Relaxed structures from a DFT study of an adlayer of dmap on Al/Cu-terminated η2-CuAl(001) (axes b < c < a)

They can include metastable forms and reference structures, such as a clean host or a free molecule. Learned potentials proposed many of the starting structures, and made any amorphous part.

A slab (Al60C10Cu55H24N2O2), relaxed in rev-vdW-DF2 with the first 80 atoms held:
153
Lattice="11.861 0 0 -5.7262 10.3872 0 0 0 32.5" pbc="T T F"
Al 3.222 1.439 6
Cu 5.719 1.651 6.026
Al -0.295 3.516 6
Cu 2.202 3.728 6.026
Al 8.048 5.594 6
Cu -1.315 5.806 6.026
Al 4.531 7.671 6
Cu 7.028 7.883 6.026
Al 1.013 9.749 6
Cu 3.511 9.961 6.026
Al 8.217 1.863 6.053
Al 4.699 3.94 6.053
Al 1.182 6.018 6.053
Al -2.335 8.095 6.053
Al 6.008 10.173 6.053
Cu 1.074 1.818 7.314
Cu 9.417 3.895 7.314
Cu 5.9 5.973 7.314
Cu 2.382 8.05 7.314
Cu -1.135 10.128 7.314
Cu 10.333 1.429 7.399
Cu 6.815 3.507 7.399
Cu 3.298 5.584 7.399
Cu -0.219 7.662 7.399
Cu -3.737 9.739 7.399
Al 5.745 1.694 8.638
Al 2.228 3.772 8.638
Al -1.29 5.849 8.638
Al 7.054 7.926 8.638
Al 3.536 10.004 8.638
Al 2.954 0.985 8.86
Al -0.563 3.063 8.86
Al 7.78 5.14 8.86
Al 4.263 7.217 8.86
Al 0.745 9.295 8.86
Al 0.163 0.276 9.083
Al 8.507 2.353 9.083
Al 4.989 4.431 9.083
Al 1.472 6.508 9.083
Al -2.046 8.586 9.083
Cu 7.436 0.541 10.321
Cu 3.919 2.618 10.321
Cu 0.401 4.696 10.321
Cu -3.116 6.773 10.321
Cu 5.227 8.851 10.321
Cu 4.834 0.152 10.406
Cu 1.317 2.229 10.406
Cu -2.201 4.307 10.406
Cu 6.143 6.384 10.406
Cu 2.625 8.462 10.406
Al 9.552 0.107 11.668
Cu 0.189 0.319 11.694
Al 2.686 0.531 11.72
Al 6.035 2.185 11.668
Cu 8.532 2.397 11.694
Al -0.832 2.608 11.72
Al 2.517 4.262 11.668
Cu 5.015 4.474 11.694
Al 7.512 4.686 11.72
Al -1 6.34 11.668
Cu 1.497 6.551 11.694
Al 3.995 6.763 11.72
Al -4.518 8.417 11.668
Cu -2.02 8.629 11.694
Al 0.477 8.841 11.72
Cu 7.404 0.486 12.982
Cu 3.886 2.564 12.982
Cu 0.369 4.641 12.982
Cu -3.148 6.718 12.982
Cu 5.195 8.796 12.982
Cu 4.802 0.097 13.067
Cu 1.284 2.175 13.067
Cu -2.233 4.252 13.067
Cu 6.111 6.33 13.067
Cu 2.593 8.407 13.067
Al 0.214 0.362 14.305
Al 8.557 2.44 14.305
Al 5.04 4.517 14.305
Al 1.523 6.595 14.305
Al -1.995 8.672 14.305
Al -1.232 5.907 14.548
Al 7.101 8.011 14.519
Al 5.771 1.712 14.604
Al 2.238 3.809 14.592
Al 3.553 10.067 14.577
Al 2.962 1.002 14.681
Al -0.562 3.104 14.717
Al 4.313 7.254 14.735
Al 0.775 9.324 14.707
Al 7.811 5.205 14.752
Cu 6.749 3.381 16.043
Cu 10.302 1.282 16.089
Cu 4.18 3.055 16.139
Cu 3.224 5.459 16.071
Cu -0.303 7.551 16.067
Cu 5.458 9.31 16.15
Cu -3.856 9.63 16.072
Cu 7.718 1.022 16.237
Cu -2.839 7.236 16.177
Cu 0.732 5.175 16.26
Al 8.993 3.108 17.046
Al 5.447 5.195 17.031
Al 1.955 7.371 17.008
Cu 2.983 1.188 17.129
Al -1.616 9.404 17.076
Cu -0.375 3.217 17.176
Cu 4.369 7.42 17.234
Cu 0.818 9.536 17.182
Cu 7.906 5.311 17.259
Al -1.476 5.475 17.314
Al 6.836 7.568 17.268
Al 0.519 0.856 17.528
Al 5.54 1.44 17.587
Al 2.11 3.455 17.555
Al 3.369 9.762 17.559
H 4.923 3.942 18.901
O 0.105 0.584 19.202
O 5.643 2.035 19.262
H 3.668 5.566 19.535
H 9.905 1.682 19.638
H 8.112 1.488 19.698
C 5.003 3.188 19.733
N 2.477 3.8 19.682
H 1.918 5.827 19.7
H 4.893 8.51 19.698
N 3.478 10.066 19.7
H 3.29 1.868 19.822
H 1.377 9.746 19.789
H 0.396 4.059 19.997
C 2.762 5.207 20.038
H 2.375 8.282 20.032
H -4.53 8.621 20.034
C 9.076 1.112 20.075
H 0.962 2.372 20.116
C 3.551 2.875 20.184
C 2.294 9.355 20.253
C 4.697 9.42 20.295
C 1.209 3.414 20.36
H 6.84 4.076 20.432
C 5.966 10.282 20.372
C 5.848 3.818 20.834
C -4.722 9.394 20.798
H -3.813 10.005 20.896
H 2.869 5.308 21.134
H -0.33 0.645 21.181
H 9.086 1.217 21.175
H 5.385 4.734 21.233
H 3.493 2.868 21.291
H 4.451 9.106 21.327
H 2.253 9.507 21.347
H 1.324 3.538 21.452
H 5.977 3.1 21.66
H 6.944 8.894 21.76

A slab (Al60C10Cu55H24N2O2), relaxed in rev-vdW-DF2 with the first 80 atoms held:
153
Lattice="11.861 0 0 -5.7262 10.3872 0 0 0 32.5" pbc="T T F"
Al 3.222 1.439 6
Cu 5.719 1.651 6.026
Al -0.295 3.516 6
Cu 2.202 3.728 6.026
Al 8.048 5.594 6
Cu -1.315 5.806 6.026
Al 4.531 7.671 6
Cu 7.028 7.883 6.026
Al 1.013 9.749 6
Cu 3.511 9.961 6.026
Al 8.217 1.863 6.053
Al 4.699 3.94 6.053
Al 1.182 6.018 6.053
Al -2.335 8.095 6.053
Al 6.008 10.173 6.053
Cu 1.074 1.818 7.314
Cu 9.417 3.895 7.314
Cu 5.9 5.973 7.314
Cu 2.382 8.05 7.314
Cu -1.135 10.128 7.314
Cu 10.333 1.429 7.399
Cu 6.815 3.507 7.399
Cu 3.298 5.584 7.399
Cu -0.219 7.662 7.399
Cu -3.737 9.739 7.399
Al 5.745 1.694 8.638
Al 2.228 3.772 8.638
Al -1.29 5.849 8.638
Al 7.054 7.926 8.638
Al 3.536 10.004 8.638
Al 2.954 0.985 8.86
Al -0.563 3.063 8.86
Al 7.78 5.14 8.86
Al 4.263 7.217 8.86
Al 0.745 9.295 8.86
Al 0.163 0.276 9.083
Al 8.507 2.353 9.083
Al 4.989 4.431 9.083
Al 1.472 6.508 9.083
Al -2.046 8.586 9.083
Cu 7.436 0.541 10.321
Cu 3.919 2.618 10.321
Cu 0.401 4.696 10.321
Cu -3.116 6.773 10.321
Cu 5.227 8.851 10.321
Cu 4.834 0.152 10.406
Cu 1.317 2.229 10.406
Cu -2.201 4.307 10.406
Cu 6.143 6.384 10.406
Cu 2.625 8.462 10.406
Al 9.552 0.107 11.668
Cu 0.189 0.319 11.694
Al 2.686 0.531 11.72
Al 6.035 2.185 11.668
Cu 8.532 2.397 11.694
Al -0.832 2.608 11.72
Al 2.517 4.262 11.668
Cu 5.015 4.474 11.694
Al 7.512 4.686 11.72
Al -1 6.34 11.668
Cu 1.497 6.551 11.694
Al 3.995 6.763 11.72
Al -4.518 8.417 11.668
Cu -2.02 8.629 11.694
Al 0.477 8.841 11.72
Cu 7.404 0.486 12.982
Cu 3.886 2.564 12.982
Cu 0.369 4.641 12.982
Cu -3.148 6.718 12.982
Cu 5.195 8.796 12.982
Cu 4.802 0.097 13.067
Cu 1.284 2.175 13.067
Cu -2.233 4.252 13.067
Cu 6.111 6.33 13.067
Cu 2.593 8.407 13.067
Al 0.214 0.362 14.305
Al 8.557 2.44 14.305
Al 5.04 4.517 14.305
Al 1.523 6.595 14.305
Al -1.995 8.672 14.305
Al 5.781 1.75 14.536
Al 2.275 3.864 14.511
Al 3.595 10.098 14.509
Al -1.263 5.898 14.568
Al 7.078 7.962 14.586
Al 2.976 1.038 14.742
Al -0.517 3.081 14.728
Al 7.799 5.164 14.693
Al 4.251 7.269 14.724
Al 0.778 9.327 14.736
Cu 10.291 1.268 16.107
Cu 6.728 3.374 16.052
Cu 3.181 5.464 16.086
Cu -0.259 7.501 16.086
Cu -3.851 9.633 16.06
Cu 7.707 0.995 16.176
Cu 4.17 3.061 16.169
Cu 0.635 5.137 16.162
Cu -2.849 7.221 16.172
Cu 5.502 9.269 16.167
Al 8.974 3.148 17.026
Al -1.625 9.306 17.042
Al 5.436 5.194 17.085
Cu 3.022 1.126 17.242
Cu -0.475 3.221 17.209
Al 1.943 3.309 17.206
Cu 7.885 5.325 17.155
Cu 4.36 7.356 17.194
Cu 0.827 9.451 17.211
Al 3.258 9.517 17.181
Al 5.508 1.311 17.303
Al 0.489 0.814 17.509
Al -1.452 5.598 17.532
Al 1.817 7.064 17.537
Al 6.904 7.64 17.546
O 1.526 6.904 19.244
O -4.494 8.171 19.168
H 4.892 9.358 19.507
H 0.193 4.467 19.583
H -2.36 7.774 19.646
H -0.561 7.953 19.603
N 0.163 0.53 19.699
H 10.068 1.346 19.666
H -0.48 2.548 19.673
N -1.286 5.959 19.668
H 8.479 5.657 19.786
H 2.211 0.091 20.035
H 9.458 4.183 20.029
C -1.401 7.396 20.033
C -0.805 1.584 20.087
H 1.789 1.82 20.094
H 2.589 4.563 20.061
H 5.067 6.985 20.088
C -2.465 5.259 20.244
C -0.053 5.32 20.24
C 5.711 9.63 20.196
C 6.66 8.442 20.344
C 1.455 0.812 20.372
C 1.194 6.198 20.39
C 2.347 5.297 20.849
C 5.842 7.24 20.83
H 3.242 5.906 21.029
H 6.497 6.366 20.954
H -1.393 7.504 21.134
H -4.457 8.681 21.134
H -0.874 1.647 21.189
H -0.303 4.927 21.243
H 1 6.935 21.201
H 5.266 9.83 21.191
H -2.49 5.419 21.337
H 1.334 0.754 21.47
H 2.098 4.755 21.776
H 5.354 7.45 21.795

A slab (Al60C10Cu55H24N2O2), relaxed in rev-vdW-DF2 with the first 80 atoms held:
153
Lattice="11.861 0 0 -5.7262 10.3872 0 0 0 32.5" pbc="T T F"
Al 3.222 1.439 6
Cu 5.719 1.651 6.026
Al -0.295 3.516 6
Cu 2.202 3.728 6.026
Al 8.048 5.594 6
Cu -1.315 5.806 6.026
Al 4.531 7.671 6
Cu 7.028 7.883 6.026
Al 1.013 9.749 6
Cu 3.511 9.961 6.026
Al 8.217 1.863 6.053
Al 4.699 3.94 6.053
Al 1.182 6.018 6.053
Al -2.335 8.095 6.053
Al 6.008 10.173 6.053
Cu 1.074 1.818 7.314
Cu 9.417 3.895 7.314
Cu 5.9 5.973 7.314
Cu 2.382 8.05 7.314
Cu -1.135 10.128 7.314
Cu 10.333 1.429 7.399
Cu 6.815 3.507 7.399
Cu 3.298 5.584 7.399
Cu -0.219 7.662 7.399
Cu -3.737 9.739 7.399
Al 5.745 1.694 8.638
Al 2.228 3.772 8.638
Al -1.29 5.849 8.638
Al 7.054 7.926 8.638
Al 3.536 10.004 8.638
Al 2.954 0.985 8.86
Al -0.563 3.063 8.86
Al 7.78 5.14 8.86
Al 4.263 7.217 8.86
Al 0.745 9.295 8.86
Al 0.163 0.276 9.083
Al 8.507 2.353 9.083
Al 4.989 4.431 9.083
Al 1.472 6.508 9.083
Al -2.046 8.586 9.083
Cu 7.436 0.541 10.321
Cu 3.919 2.618 10.321
Cu 0.401 4.696 10.321
Cu -3.116 6.773 10.321
Cu 5.227 8.851 10.321
Cu 4.834 0.152 10.406
Cu 1.317 2.229 10.406
Cu -2.201 4.307 10.406
Cu 6.143 6.384 10.406
Cu 2.625 8.462 10.406
Al 9.552 0.107 11.668
Cu 0.189 0.319 11.694
Al 2.686 0.531 11.72
Al 6.035 2.185 11.668
Cu 8.532 2.397 11.694
Al -0.832 2.608 11.72
Al 2.517 4.262 11.668
Cu 5.015 4.474 11.694
Al 7.512 4.686 11.72
Al -1 6.34 11.668
Cu 1.497 6.551 11.694
Al 3.995 6.763 11.72
Al -4.518 8.417 11.668
Cu -2.02 8.629 11.694
Al 0.477 8.841 11.72
Cu 7.404 0.486 12.982
Cu 3.886 2.564 12.982
Cu 0.369 4.641 12.982
Cu -3.148 6.718 12.982
Cu 5.195 8.796 12.982
Cu 4.802 0.097 13.067
Cu 1.284 2.175 13.067
Cu -2.233 4.252 13.067
Cu 6.111 6.33 13.067
Cu 2.593 8.407 13.067
Al 0.214 0.362 14.305
Al 8.557 2.44 14.305
Al 5.04 4.517 14.305
Al 1.523 6.595 14.305
Al -1.995 8.672 14.305
Al 2.276 3.844 14.549
Al 5.771 1.744 14.578
Al -1.274 5.881 14.603
Al 7.072 7.981 14.586
Al 3.567 10.034 14.606
Al 2.969 1.047 14.75
Al -0.506 3.109 14.741
Al 7.792 5.163 14.686
Al 4.289 7.261 14.723
Al 0.761 9.324 14.678
Cu 10.265 1.323 16.049
Cu -0.285 7.543 16.034
Cu 6.744 3.375 16.077
Cu 3.226 5.473 16.066
Cu -3.804 9.619 16.088
Cu 7.727 1.012 16.173
Cu 4.238 3.088 16.244
Cu 0.666 5.205 16.234
Cu -2.841 7.253 16.172
Cu 5.52 9.342 16.258
Al 0.63 1.089 17.032
Al 9.004 3.199 17.028
Al 5.479 5.287 17.006
Al -1.552 9.395 17.038
Cu 7.891 5.356 17.138
Al 1.949 7.317 17.094
Cu 0.872 9.487 17.132
Cu -0.448 3.294 17.24
Cu 4.386 7.446 17.213
Cu 3.1 1.192 17.256
Al 2.032 3.446 17.337
Al 5.643 1.384 17.543
Al -1.432 5.658 17.615
Al 6.923 7.66 17.557
Al 3.4 9.779 17.596
O -1.496 6.224 19.298
O 3.407 10.279 19.304
H 8.075 2.059 19.394
H 6.442 3.785 19.418
H 8.353 5.73 19.4
H -4.225 10.095 19.442
H -2.562 8.38 19.462
H 1.395 9.796 19.45
H 4.704 3.399 19.621
N 6.011 1.728 19.652
N 7.235 8.023 19.66
H 5.898 9.682 19.669
C 5.722 3.152 19.956
C -2.724 6.285 19.98
C -4.933 9.444 19.975
C 2.183 10.373 19.998
H 4.039 1.158 20.144
C 7.434 1.461 20.061
H 5.254 7.444 20.109
C -3.212 7.753 20.094
H 6.448 6.123 20.209
H -0.5 10.218 20.218
C 5.066 0.894 20.436
C 6.276 7.185 20.422
H 5.81 3.329 21.044
H 7.562 1.861 21.087
H -3.112 8.114 21.137
H -4.834 9.611 21.063
H -2.279 4.56 21.2
C -2.582 5.607 21.341
H 2.634 8.697 21.281
C 2.345 9.753 21.383
H 5.207 1.08 21.516
H 6.393 7.372 21.505
H 8.337 5.632 21.913
H -1.801 6.114 21.93
H 3.139 10.281 21.936
H 1.414 9.806 21.968

A slab (Al60C15Cu55H36N3O3), relaxed in rev-vdW-DF2 with the first 80 atoms held:
172
Lattice="11.861 0 0 -5.7262 10.3872 0 0 0 32.5" pbc="T T F"
Al 3.222 1.439 6
Cu 5.719 1.651 6.026
Al -0.295 3.516 6
Cu 2.202 3.728 6.026
Al 8.048 5.594 6
Cu -1.315 5.806 6.026
Al 4.531 7.671 6
Cu 7.028 7.883 6.026
Al 1.013 9.749 6
Cu 3.511 9.961 6.026
Al 8.217 1.863 6.053
Al 4.699 3.94 6.053
Al 1.182 6.018 6.053
Al -2.335 8.095 6.053
Al 6.008 10.173 6.053
Cu 1.074 1.818 7.314
Cu 9.417 3.895 7.314
Cu 5.9 5.973 7.314
Cu 2.382 8.05 7.314
Cu -1.135 10.128 7.314
Cu 10.333 1.429 7.399
Cu 6.815 3.507 7.399
Cu 3.298 5.584 7.399
Cu -0.219 7.662 7.399
Cu -3.737 9.739 7.399
Al 5.745 1.694 8.638
Al 2.228 3.772 8.638
Al -1.29 5.849 8.638
Al 7.054 7.926 8.638
Al 3.536 10.004 8.638
Al 2.954 0.985 8.86
Al -0.563 3.063 8.86
Al 7.78 5.14 8.86
Al 4.263 7.217 8.86
Al 0.745 9.295 8.86
Al 0.163 0.276 9.083
Al 8.507 2.353 9.083
Al 4.989 4.431 9.083
Al 1.472 6.508 9.083
Al -2.046 8.586 9.083
Cu 7.436 0.541 10.321
Cu 3.919 2.618 10.321
Cu 0.401 4.696 10.321
Cu -3.116 6.773 10.321
Cu 5.227 8.851 10.321
Cu 4.834 0.152 10.406
Cu 1.317 2.229 10.406
Cu -2.201 4.307 10.406
Cu 6.143 6.384 10.406
Cu 2.625 8.462 10.406
Al 9.552 0.107 11.668
Cu 0.189 0.319 11.694
Al 2.686 0.531 11.72
Al 6.035 2.185 11.668
Cu 8.532 2.397 11.694
Al -0.832 2.608 11.72
Al 2.517 4.262 11.668
Cu 5.015 4.474 11.694
Al 7.512 4.686 11.72
Al -1 6.34 11.668
Cu 1.497 6.551 11.694
Al 3.995 6.763 11.72
Al -4.518 8.417 11.668
Cu -2.02 8.629 11.694
Al 0.477 8.841 11.72
Cu 7.404 0.486 12.982
Cu 3.886 2.564 12.982
Cu 0.369 4.641 12.982
Cu -3.148 6.718 12.982
Cu 5.195 8.796 12.982
Cu 4.802 0.097 13.067
Cu 1.284 2.175 13.067
Cu -2.233 4.252 13.067
Cu 6.111 6.33 13.067
Cu 2.593 8.407 13.067
Al 0.214 0.362 14.305
Al 8.557 2.44 14.305
Al 5.04 4.517 14.305
Al 1.523 6.595 14.305
Al -1.995 8.672 14.305
Al 2.289 3.866 14.514
Al 5.762 1.735 14.574
Al -1.263 5.898 14.565
Al 7.066 7.972 14.606
Al 3.571 10.045 14.595
Al 2.951 1.054 14.734
Al -0.51 3.087 14.729
Al 7.802 5.161 14.686
Al 4.273 7.247 14.705
Al 0.747 9.296 14.653
Cu 7.709 1 16.135
Cu 10.308 1.281 16.09
Cu 6.734 3.378 16.064
Cu 3.176 5.479 16.092
Cu -0.262 7.499 16.066
Cu -3.837 9.649 16.065
Cu 4.22 3.075 16.221
Cu 0.645 5.138 16.167
Cu -2.839 7.249 16.173
Cu 5.494 9.318 16.229
Al 9.003 3.173 16.98
Al 5.463 5.303 16.978
Al -1.579 9.354 17.025
Cu 7.903 5.35 17.142
Cu 0.85 9.458 17.072
Cu 3.084 1.142 17.229
Cu -0.449 3.207 17.224
Al 1.971 3.307 17.203
Cu 4.316 7.434 17.165
Al 0.525 0.814 17.541
Al 5.618 1.38 17.508
Al -1.442 5.603 17.514
Al 1.831 7.139 17.52
Al 3.309 9.7 17.515
Al 6.901 7.677 17.561
O 1.516 6.983 19.239
O -4.402 8.121 19.178
O 3.275 10.278 19.203
H 8.085 2.087 19.317
H 6.541 3.883 19.317
H 1.257 9.886 19.408
H 4.794 3.572 19.53
H 0.25 4.491 19.514
N 6.027 1.852 19.625
H -2.341 7.752 19.648
H -0.543 7.941 19.595
N -1.252 5.949 19.661
N 0.392 0.503 19.786
H -0.111 2.554 19.816
H 8.523 5.616 19.797
H 5.035 9.402 19.804
C 7.813 0.033 19.934
H 10.361 1.422 19.919
C 5.8 3.295 19.877
H 2.642 4.632 19.933
H -3.298 10.356 19.919
C 7.432 1.531 20.01
H 2.084 1.721 20.005
H 9.531 4.154 20.016
C -1.379 7.381 20.033
H 4.071 1.444 20.241
C -2.411 5.226 20.243
C -0.002 5.319 20.2
H 5.213 7.008 20.211
H 5.141 0.021 20.255
C 1.744 0.726 20.325
C -0.473 1.615 20.253
C 1.227 6.219 20.36
C 6.86 8.403 20.408
C 5.952 9.628 20.36
C 5.08 1.095 20.472
C 2.413 5.33 20.757
H 3.3 5.954 20.931
C 6.024 7.225 20.926
H 7.603 1.93 21.032
H 5.892 3.51 20.958
H 6.653 6.327 21.018
H -1.363 7.486 21.135
H -4.184 8.584 21.143
H -0.23 4.889 21.194
H 1.031 6.914 21.207
H 2.538 8.728 21.185
H -2.428 5.375 21.34
C 2.259 9.783 21.313
H 1.732 0.679 21.432
H -0.436 1.68 21.358
H 5.65 9.857 21.403
H 5.299 1.276 21.541
H 2.202 4.749 21.671
H 5.581 7.444 21.911
H 1.332 9.836 21.907
H 3.058 10.296 21.874

A slab (Al60C15Cu55H36N3O3), relaxed in rev-vdW-DF2 with the first 80 atoms held:
172
Lattice="11.861 0 0 -5.7262 10.3872 0 0 0 32.5" pbc="T T F"
Al 3.222 1.439 6
Cu 5.719 1.651 6.026
Al -0.295 3.516 6
Cu 2.202 3.728 6.026
Al 8.048 5.594 6
Cu -1.315 5.806 6.026
Al 4.531 7.671 6
Cu 7.028 7.883 6.026
Al 1.013 9.749 6
Cu 3.511 9.961 6.026
Al 8.217 1.863 6.053
Al 4.699 3.94 6.053
Al 1.182 6.018 6.053
Al -2.335 8.095 6.053
Al 6.008 10.173 6.053
Cu 1.074 1.818 7.314
Cu 9.417 3.895 7.314
Cu 5.9 5.973 7.314
Cu 2.382 8.05 7.314
Cu -1.135 10.128 7.314
Cu 10.333 1.429 7.399
Cu 6.815 3.507 7.399
Cu 3.298 5.584 7.399
Cu -0.219 7.662 7.399
Cu -3.737 9.739 7.399
Al 5.745 1.694 8.638
Al 2.228 3.772 8.638
Al -1.29 5.849 8.638
Al 7.054 7.926 8.638
Al 3.536 10.004 8.638
Al 2.954 0.985 8.86
Al -0.563 3.063 8.86
Al 7.78 5.14 8.86
Al 4.263 7.217 8.86
Al 0.745 9.295 8.86
Al 0.163 0.276 9.083
Al 8.507 2.353 9.083
Al 4.989 4.431 9.083
Al 1.472 6.508 9.083
Al -2.046 8.586 9.083
Cu 7.436 0.541 10.321
Cu 3.919 2.618 10.321
Cu 0.401 4.696 10.321
Cu -3.116 6.773 10.321
Cu 5.227 8.851 10.321
Cu 4.834 0.152 10.406
Cu 1.317 2.229 10.406
Cu -2.201 4.307 10.406
Cu 6.143 6.384 10.406
Cu 2.625 8.462 10.406
Al 9.552 0.107 11.668
Cu 0.189 0.319 11.694
Al 2.686 0.531 11.72
Al 6.035 2.185 11.668
Cu 8.532 2.397 11.694
Al -0.832 2.608 11.72
Al 2.517 4.262 11.668
Cu 5.015 4.474 11.694
Al 7.512 4.686 11.72
Al -1 6.34 11.668
Cu 1.497 6.551 11.694
Al 3.995 6.763 11.72
Al -4.518 8.417 11.668
Cu -2.02 8.629 11.694
Al 0.477 8.841 11.72
Cu 7.404 0.486 12.982
Cu 3.886 2.564 12.982
Cu 0.369 4.641 12.982
Cu -3.148 6.718 12.982
Cu 5.195 8.796 12.982
Cu 4.802 0.097 13.067
Cu 1.284 2.175 13.067
Cu -2.233 4.252 13.067
Cu 6.111 6.33 13.067
Cu 2.593 8.407 13.067
Al 0.214 0.362 14.305
Al 8.557 2.44 14.305
Al 5.04 4.517 14.305
Al 1.523 6.595 14.305
Al -1.995 8.672 14.305
Al -1.214 5.87 14.546
Al 5.766 1.743 14.598
Al 2.258 3.818 14.614
Al 7.008 7.957 14.612
Al 3.585 10.045 14.577
Al 2.997 1.047 14.695
Al -0.552 3.075 14.684
Al 7.781 5.149 14.7
Al 4.294 7.262 14.744
Al 0.75 9.312 14.689
Cu -2.874 7.123 15.944
Cu -3.793 9.646 15.927
Cu 10.227 1.31 16.088
Cu 6.684 3.413 16.098
Cu 3.297 5.455 16.091
Cu -0.339 7.526 16.083
Cu 7.673 0.976 16.155
Cu 4.189 3.064 16.227
Cu 0.704 5.198 16.215
Cu 5.561 9.37 16.338
Al 0.678 1.151 16.972
Al 8.94 3.239 16.98
Al 2.039 7.333 16.99
Cu -0.487 3.318 17.133
Cu 3.085 1.152 17.169
Cu 7.746 5.403 17.204
Cu 4.582 7.375 17.244
Cu 0.791 9.421 17.152
Al -1.797 9.185 17.343
Al 5.554 1.323 17.542
Al -1.519 5.629 17.477
Al 3.346 9.737 17.51
Al 2.064 3.527 17.573
Al 5.275 4.954 17.565
Al 7.236 7.808 17.58
O -2.993 8.462 18.676
O 6.053 1.547 19.25
O 2.126 4.218 19.205
H 10.759 1.426 19.315
H 8.427 1.845 19.295
H 0.078 7.66 19.424
H 1.02 9.998 19.438
H 5.646 10.15 19.542
H 0.838 6.043 19.569
N 3.54 10.346 19.637
N -1.267 6.029 19.652
H 4.391 2.669 19.827
H -0.405 4.101 19.765
N 5 4.685 19.818
H 7.04 5.193 19.803
C 10.624 0.494 19.884
H 3.554 6.217 19.926
C 0.028 6.691 19.939
C 6.795 0.598 19.965
C 8.284 1.018 20.01
H 6.694 3.449 20
H 5.255 6.754 19.989
C -2.607 8.224 20.029
H -2.17 4.154 20.071
H -3.311 6.204 20.052
H 2.19 1.703 20.212
C -1.215 4.668 20.247
H 4.172 8.448 20.241
H -1.666 8.781 20.21
C 6.385 4.46 20.292
C 4.546 5.987 20.333
C -2.392 6.74 20.325
H 2.406 8.663 20.276
C 4.16 3.583 20.388
C 2.652 3.809 20.433
C 3.368 9.149 20.485
H -3.858 9.831 20.743
H 7.235 8.222 20.831
C 2.003 2.512 20.938
H 10.761 0.692 20.965
H 8.554 1.391 21.02
H 0.915 2.645 21.032
H 0.141 6.837 21.032
C -3.679 8.771 20.971
H 2.427 4.607 21.176
H 5.133 0.148 21.274
H -1.025 4.744 21.335
C 6.193 0.43 21.36
H 4.503 3.418 21.431
H 6.435 4.577 21.393
H 4.517 5.978 21.441
H -2.242 6.632 21.419
H 3.427 9.424 21.554
H 6.246 1.382 21.914
H 2.404 2.213 21.92
H 0.993 10.047 21.947
H -3.377 8.683 22.026
